Calculated properties

Q: What does GGA-PBEsol give for a neutral F self-interstitial (F_i) in cotunnite-type CaF2 (supercell of 48 atoms, under calcium-rich conditions)?
A: The E_form is 7.16 eV.

Task: estimate the HSE result for a neutral vacancy on the Rh sublattice (VRh) (site 3 of 3) in RuRh2Ga3 (P-3m1) (relative to the pure elements, supercell of 36 atoms) (remark: doubtful: it includes the strain energy of another functional's geometry).
Answer: E_form 2.49 eV